{"compound": "CdSiI₂F₄ (100)", "space_group": "I-4, no. 82", "method": "DFT-r2SCAN", "specific surface energy [J/m2]": 0.26}
{"compound": "Bi₂WO₆ (120)", "space_group": "P2₁2₁2₁, no. 19", "method": "DFT-r2SCAN", "specific surface energy [J/m2]": 0.49}
{"compound": "GeMoO4", "space_group": "Cmmm", "system": "(130) surface", "method": "r2SCAN+U", "specific surface energy [J/m2]": 1.32}
{"compound": "ZrTaIr2SnSb", "space_group": "P-4m2", "system": "(113) surface", "method": "DFT-r2SCAN", "specific surface energy [J/m2]": 2.08}
{"compound": "Mg2TlSn2As5", "space_group": "C2221", "system": "(100) surface", "method": "r2SCAN+rVV10", "specific surface energy [J/m2]": 0.44}
{"compound": "Sr₂InPaO₆ (001)", "space_group": "P2₁/c, no. 14", "method": "DFT-r2SCAN", "specific surface energy [J/m2]": 1.08}
{"compound": "TlCaN", "space_group": "P4/nmm", "system": "(111) surface", "method": "DFT-r2SCAN", "specific surface energy [J/m2]": 0.46}
{"compound": "SrAl₂O₄ (100)", "space_group": "Pnma, no. 62", "method": "DFT-r2SCAN", "specific surface energy [J/m2]": 1.03}
{"compound": "HfZn₂Al (112)", "space_group": "P4/mmm, no. 123", "method": "DFT-r2SCAN", "specific surface energy [J/m2]": 1.97}
{"compound": "NdThNi₄ (10-12)", "space_group": "P6/mmm, no. 191", "system": "non-spin-polarized", "method": "DFT-PBEsol", "specific surface energy [J/m2]": 1.36}
{"compound": "CsLaIr4Ge2Si2", "space_group": "P4/mmm", "system": "(001) surface", "method": "DFT-PBEsol", "specific surface energy [J/m2]": 0.33}
{"compound": "tetragonal spinel FeCr₂O₄ (110)", "method": "DFT-r2SCAN", "remark": "may be polar", "specific surface energy [J/m2]": 1.44}